Within r²SCAN with a full core hole, an O atom (neighbours Zn at 1.89 Å (which has 3 O), Zn at 1.98 Å (4 O), Zn at 2.00 Å (4 O), Zn at 2.00 Å (4 O)) in InGaZnO4 with an amorphous structure (defect-free, quenched sample 1, 1 eV broadening, energy scale calibrated to ZnO's measured peak) (remark: not checked against measurements; a learned potential made the glass) is found to have a cross section at the 1st of 3 maxima in the O K-edge NEXAFS spectrum of 0.90 Mb, a peak absorption cross section at the oxygen K edge (2nd peak out of 3) of 0.92 Mb and an O K-edge XANES peak cross-section (peak 3 of 3) of 0.38 Mb.